[r2SCAN+U] NiZnGeO4 [P4122, No. 91]: enthalpy of formation = -1.69 eV atom⁻¹
[r2SCAN+rVV10] alpha-barium diphosphate: energy of the self-trapped hole level above the valence band maximum = 2.13 eV, stabilisation energy of the self-trapped hole relative to the delocalised hole = 0.692 eV
[r2SCAN] BaPt2Al [Pmmn]: average volume per atom = 23.7 Å³ per atom
[PBEsol] Y2Zr2N3 [C2/m], (31-1) surface: specific surface energy = 1.37 J/m^2
[r2SCAN+rVV10] NbSe2Br2(0 1 -1) [P-1, No. 2]: specific surface energy = 0.26 J/m^2
[DD-r2SCANH with spin-orbit coupling] In2Se5 [C2/m, No. 12]: calculated energy gap = 1.61 eV
[r2SCAN] SnPd2Li(1 1 0) [Fm-3m, No. 225]: work function = 4.24 eV
[r2SCAN+rVV10] hexagonal gallium(II) sulfide: formation energy of a surface S vacancy = 3.27 eV
[r2SCAN] Ru7TiO16 [Immm, No. 71] (remark: 58% if the elements aren't told apart): Wulff area ratio A_{hkl}/A_total for the dominant form = 41 %
[r2SCAN+rVV10] Sc3AsTe(0 0 1) [P21/m, No. 11]: work function = 2.81 eV
[r2SCAN] Zn3Au2Na(10-10) [P6/mmm, No. 191] (remark: on the NaZn side of (10−10), next to Zn): CH4 dissociated-state energy with the fragments next to each other (r2SCAN meta-GGA) = 0.05 eV
[r2SCAN] Mg2Ru3O8 [C2/m]: density ρ = 5.55 g/cm^3, formation energy with respect to competing phases = 103 meV/atom, cohesive energy = 5.10 eV atom⁻¹